bixbyite-phase In₂O₃ (111) surface after fluorination (10.1 × 10¹⁴ F atoms/cm²), surface In atom (bonded to 3 F and 3 O; 1.8 Å below the surface's top heavy atom); PBEsol ΔSCF on r2SCAN+rVV10 geometries (remark: its lab check passed, but had no case like this; one of several forms of this termination; its calibration, in a metal, may not carry over); In 3d5/2 XPS binding energy on the vacuum scale with single-line experimental calibration 450.47 eV
clean amorphous InGaZnO₄, surface In atom (bonded to 4 O, and to F of the adsorbate; 4.1 Å below the adsorbate-free surface's top heavy atom) beside reacted HF (split into F (on In and Zn) and H (on O)), coverage = 0.86/nm2; r2SCAN ΔSCF on r2SCAN+rVV10 geometries (remark: its lab check passed, but had no case like this; one small patch, and a learned potential made the glass; its calibration, in a metal, may not carry over; other products may be lower); In 3d5/2 core ionization energy (relative to the vacuum level of the surface with no adsorbate, calibrated using one experimental peak) 450.76 eV
TiN(111) covered by 2/3 ML O + 1/3 ML OH, both on the N sites that continue the bulk lattice, In atom (bonded to 3 C, and to O of the surface) of intact adsorbed InMe3, coverage = 1.08/nm2; r2SCAN ΔSCF on r2SCAN+rVV10 geometries (remark: its lab check passed, but had no case like this; an idealized termination; its calibration, in a metal, may not carry over; the hole is probably overscreened in this small cell); In 3d5/2 core-electron binding energy (CEBE) from E_F on a scale anchored to one measured line 444.41 eV